DFT results

| formula | symmetry | system | theory | substitution energy [eV] |
|---|---|---|---|---|
| Zn3Mo2O9 | #11 | O-site S (site 5 of 7), 1 out of 36 | r2SCAN+D3(BJ) | 2.46 |